Simulation summary

Li3B13N14 (space group P21)
functional: r2SCANh
net magnetic moment: 0.0 μB/atom

LiCo<sub>6</sub>Si<sub>4</sub>P<sub>2</sub> (space group P6/mmm, no. 191)
functional: PBE
net magnetic moment: 0.0 μB/atom

GeTa<sub>3</sub>Se<sub>6</sub> (space group P6<sub>3</sub>/mcm, no. 193)
functional: r2SCAN
net magnetic moment: 0.0 μB/atom

TlOH (space group R3m)
functional: rev-vdW-DF2
net magnetic moment: 0.0 μB/atom

BaPd2Sb2 (space group I4/mmm)
functional: r2SCAN+rVV10
net magnetic moment: 0.0 μB/atom

V<sub>3</sub>CoB<sub>2</sub> (space group Amm2, no. 38)
functional: PBE
net magnetic moment: 0.1 μB/atom

CsBaAlF<sub>6</sub> (space group R-3m, no. 166)
functional: r2SCAN
net magnetic moment: 0.0 μB/atom

12R-Rb<sub>2</sub>LiFeF<sub>6</sub>
functional: r2SCAN+U
remark: the magnetic order is undecided
net magnetic moment: 0.0 μB/atom

BaZrN<sub>2</sub> (space group P4/nmm, no. 129)
functional: PBE
net magnetic moment: 0.0 μB/atom

CsCaP<sub>3</sub>O<sub>9</sub> (space group Pnma, no. 62)
functional: r2SCAN+rVV10
net magnetic moment: 0.0 μB/atom

double perovskite La<sub>2</sub>MgRuO<sub>6</sub>
functional: r2SCAN
net magnetic moment: 0.2 μB/atom

TeO<sub>3</sub> (space group Fd-3m, no. 227)
functional: PBE
net magnetic moment: 0.0 μB/atom

SrCo<sub>3</sub>O<sub>6</sub> (space group P-31c, no. 163)
functional: r2SCAN+U
net magnetic moment: 0.0 μB/atom

NaScSnS<sub>4</sub> (space group P4<sub>1</sub>22, no. 91)
functional: r2SCAN
net magnetic moment: 0.0 μB/atom

NbW<sub>2</sub>B<sub>6</sub> (space group P6/mmm, no. 191)
functional: r2SCAN
net magnetic moment: 0.0 μB/atom

Nb<sub>2</sub>NiOs<sub>5</sub> (space group Amm2, no. 38)
functional: r2SCAN
net magnetic moment: 0.0 μB/atom

Li2BeO2 (space group Iba2)
functional: HSE06
net magnetic moment: 0.0 μB/atom

WReAl<sub>2</sub> (space group Pmma, no. 51)
functional: r2SCAN
net magnetic moment: 0.0 μB/atom

GdRhC<sub>6</sub> (space group P6/mmm, no. 191)
functional: r2SCAN
remark: the magnetic order is undecided
net magnetic moment: 0.9 μB/atom

BiB<sub>2</sub>AsO<sub>6</sub> (space group P2<sub>1</sub>, no. 4)
functional: HSE06
net magnetic moment: 0.0 μB/atom

Cs4RbAu5 (space group P4/m)
functional: HSEsol
net magnetic moment: 0.0 μB/atom

NiOsAl<sub>2</sub> (space group Fm-3m, no. 225)
functional: r2SCAN
net magnetic moment: 0.0 μB/atom

HoIrB<sub>2</sub> (space group Pnma, no. 62)
functional: PBE
remark: 4f moments left out
net magnetic moment: 0.0 μB/atom

VMo<sub>2</sub>N<sub>3</sub> (space group P3m1, no. 156)
functional: r2SCAN
net magnetic moment: 0.0 μB/atom